DFT results

crystal & case & theory & remark & E$_{pot}$ relative to the resting slab plus the isolated projectile [eV] \\
\hline
graphite(0001) & one impact of a neutral 36 eV Ar atom, incident along the normal, aimed at a point 0.1 Å from the highest C atom, on a line that passes 0.10 Å from C at the top and 1.36 Å from C at the top, slab at 0 K, at the moment of the greatest force on the projectile & r2SCAN+rVV10 on r2SCAN geometries & not checked against measurements; one trajectory, not a mean & 18.17 \\
amorphous SiO2 with 4.1 Si-CH3 per nm² & one impact of a neutral 25 eV Ar atom, incident along the normal, aimed at a point 0.1 Å from the highest Si atom, on a line that passes 1.28 Å from H 1.7 Å above the top and 1.40 Å from C 0.8 Å above the top, slab at 0 K, at the moment of the greatest force on the projectile & RPBE on r2SCAN geometries & not checked against measurements; one trajectory, not a mean; a learned potential made the glass & 13.81 \\
MoS$_{2}$ (monolayer) & one impact of a neutral 25 eV Ar atom, incident along the normal, aimed at a point 0.1 Å from the middle of the widest gap between the top atoms, on a line that passes 1.73 Å from S at the top and 1.87 Å from S at the top, slab at 0 K, at the moment of the greatest force on the projectile & PBEsol on r2SCAN geometries & not checked against measurements; one trajectory, not a mean & 10.01 \\
pristine W(100) & one impact of a neutral 8 eV He atom, incident along the normal, on a line that passes 0.55 Å from W at the top and 1.49 Å from W 1.5 Å below the top, slab at 0 K, at the moment of the greatest force on the projectile & RPBE on r2SCAN geometries & not checked against measurements; one trajectory, not a mean & 7.20 \\
pristine Cu(111) & one impact of a neutral 25 eV H atom, incident along the normal, on a line that passes 0.71 Å from Cu at the top and 1.90 Å from Cu at the top, slab at 0 K, at the moment of the greatest force on the projectile & RPBE on r2SCAN geometries & not checked against measurements; one trajectory, not a mean; leaves out the loss to the electrons, which may be larger & 10.53 \\
bare monoclinic HfO$_{2}$(-111) slab & one impact of a neutral 5 eV H atom, incident along the normal, aimed at a point 0.1 Å from the highest Hf atom, on a line that passes 1.69 Å from O at the top and 0.10 Å from Hf 0.9 Å below the top, slab at 0 K, at the moment of the greatest force on the projectile & r2SCAN+rVV10 on r2SCAN geometries & not checked against measurements; one trajectory, not a mean & 4.88 \\
pristine Pt(111) & one impact of a neutral 6.8 eV Xe atom, incident axis tilted 45° from the surface normal, two top-layer Pt atoms 1.30 and 0.93 Å off axis, slab T = 0 K, at the time step of largest force on the projectile & r2SCAN+rVV10 on r2SCAN geometries & not checked against measurements; one trajectory, not a mean & 2.54 \\
bare Si(100), with buckled dimers (p(2×2)) & one impact of a neutral 50 eV Ar atom, incident along the normal, on a line that passes 1.79 Å from Si at the top and 0.84 Å from Si 1.4 Å below the top, slab at 0 K, at the moment of the greatest force on the projectile & RPBE on r2SCAN geometries & not checked against measurements; one trajectory, not a mean & 16.06 \\
F- and NH-containing amorphous Si$_{3}$N$_{4}$ after atomic rearrangement & one impact of a neutral 25 eV Ar atom, incident along the normal, aimed at a point 0.1 Å from the highest Si atom, on a line that passes 0.69 Å from F 0.6 Å above the top and 0.10 Å from Si 0.8 Å below the top, slab at 0 K, at the moment of the greatest force on the projectile & RPBE on r2SCAN geometries & not checked against measurements; one trajectory, not a mean; a learned potential made the glass & 8.12 \\